DFT results

* GaAlAg$_2$Se$_4$ (No. 7): DFT (LDA) (remark: doubtful: it includes the strain energy of another functional's geometry) AgAlSe$_2$–AgGaSe$_2$ mixing energy (Pna21 endmembers as reference) 1.433 meV per atom